Simulation summary

| Compound | Symmetry | Case | Theory | Result | measured |
|---|---|---|---|---|---|
| Ga2BiSb | I-42d | - | r²SCAN+rVV10 | net magnetic moment μ 0.0 μB/atom | - |
| Ni12In6TaTe12 | P21 | - | r²SCAN+rVV10 | D_calc 8.02 g/cc; energy above the convex hull of competing phases 109 meV per atom; cohesive energy 3.84 eV atom⁻¹; DOS at the Fermi level 0.72 per eV per atom | - |
| Ti3CO | C2/c | - | DFT-r2SCAN | net magnetic moment μ 0.0 μB/atom | - |
| SnO2 | P21/c | - | r²SCAN+rVV10 | D_calc 7.02 g/cc; energy above the convex hull of competing phases 11 meV per atom; cohesive energy 5.00 eV atom⁻¹ | SnO2 (P42/mnm): cohesive energy = 330 kcal/mol, or 4.77 eV per atom (atomization energy per formula unit); SnO2 (cassiterite, P42/mnm): density = 7 g/cm³ (synthetic) |
| Sr₂Pb₅Cu₂S₈ | Cccm, orthorhombic | - | DFT-HSE06 | computed min. direct gap 1.70 eV | - |
| Li₂Ca₂MgSn₂Te₆ | R-3m, rhombohedral | - | a fit to the RPA's screening (on r²SCAN's bands) | screening wavenumber 1.14 Å⁻¹ | - |
| CsYS2 | R-3m | gap: HSE06, wavelength: 589, thickness: 500 | r²SCAN+rVV10 with independent particles and HSE06's gap, at long wavelengths | static refractive index in the independent-particle approximation 2.16; long-wavelength birefringence in the independent-particle approximation 0.048 | - |
| weberite-type La₃TaO₇ | - | - | DFT-r2SCAN | net magnetic moment μ 0.0 μB/atom | - |